Calculated properties

Ta3Zn4 (space group I4/mmm, No. 139) / r2SCAN / wavelength at the reflectance minimum: 410 nm / dip reflectivity R_dip: 46 %
V5Re4 (space group I4/mmm, No. 139) / r2SCAN / average volume per atom: 14 A^3/atom